## Ga2AsBi(110) surface [I-42d], film thickness 6.4 Å
HSE12s+SOC results
computed band gap: 0.25 eV

## VSCl [C2/m], atomically thin sheet, 2 ML
HSE12s results
remark: doubtful: the cells may be in different spin or electronic states, so their differences needn't come from the stated change
computed band gap: 2.53 eV

## NbWNi2Ge2 [Pmn21]
HSE06 results
computed band gap: 0.00 eV

## HfTaSe2Te2 [P2/m]
HSE06+D3(BJ) results
computed band gap: 0.00 eV

## Pb3S2I2 [C2/m]
HISS+SOC results
computed band gap: 1.68 eV

## Sr2CuGe2, (010) slab, roughly 9 angstroms thick, using the ordered phase's crystallographic axes
HSE06 results
computed band gap: 0.00 eV

## BaSr2Cu, (11-20) slab, roughly 9 angstroms thick, using the ordered phase's crystallographic axes
PBEsol results
computed band gap: 0.00 eV

## NaFeO6I(11-20) surface [P312], film thickness 5.0 Å
HSE06 results
computed band gap: 2.95 eV

## La3PtCu(010) surface [C2/m], film thickness 6.1 Å
PBEsol results
computed band gap: 0.00 eV

## SrCeI4(100) surface [C2/c], film thickness 4.2 Å
r2SCAN results
computed band gap: 0.49 eV

## SnZnS2 [Cm], atomically thin sheet, 3 ML
r²SCAN+D3(BJ)-ATM+SOC results
computed band gap: 1.94 eV

## CaPd2SiP(100) surface [I4mm], film thickness 8.2 Å
HSE06 results
computed band gap: 0.00 eV

## Mg6Pt2Ag [P-3m1], (10-10) surface, 11.9 Å film
WC results
computed band gap: 0.00 eV

## Pt2NiZn(100) surface [I4/mmm], film thickness 3.9 Å
r2SCAN results
computed band gap: 0.00 eV

## Mg2Pb2SnS5 [R-3m]
HSE06 results
computed band gap: 0.37 eV

## Sc2AgGa2 [P4/mbm], (100) surface, 13.4 Å film
optB88-vdW results
computed band gap: 0.00 eV

## KNaTl2O2 [Cm]
HSE06 results
computed band gap: 1.71 eV

## Pb2Mg2As2O8ClF [C2]
r2SCAN results
computed band gap: 3.71 eV

## B5P2AsSb2(11-20) surface [R3m], film thickness 6.9 Å
HSE06 results
computed band gap: 1.02 eV

## Cd4ZnHg3Se4Te4 [Cm]
HSE06 results
computed band gap: 0.34 eV

## Ba2AuS2Cl [C2/m]
B3PW91 results
remark: doubtful: the cells may differ in a second way, such as a distortion that only some of them made, so their differences needn't come from the stated change
computed band gap: 3.85 eV

## LiRuO3 [Pnma]
r2SCAN results
computed band gap: 0.00 eV

## ScAg8Zn2, (110) film, about 8 Å thick (on the ordered crystal's own axes), with Au for the outermost Ag
HSE06 results
computed band gap: 0.00 eV

## BaPd2SnSb [P21/m]
HISS results
computed band gap: 0.00 eV